Computed values

Formula & Space group & System & Functional & Result \\
\hline
full-Heusler Ru$_{2}$TiSn & - & mobile holes (h⁺) & HSE06 + SOC & absolute Seebeck coefficient S(T = 600 K) at doping level N = 1e+18 cm⁻³ 470 uV/K; absolute Seebeck coefficient S(T = 600 K) at doping level N = 1e+19 cm⁻³ 300 uV/K; absolute Seebeck coefficient S(T = 600 K) at doping level N = 1e+20 cm⁻³ 124 uV/K \\
CuMg$_{30}$AlO$_{32}$ & P4/mmm & - & r2SCAN meta-GGA & ω$_{max}$ 741 1/cm; maximum longitudinal phonon frequency at the Gamma point 741 1/cm; average phonon frequency 397 1/cm; θ$_{D}$ (from mean phonon frequency) 761 K; maximum phonon gap 0 1/cm; vibrational zero-point energy 73.8 meV/atom \\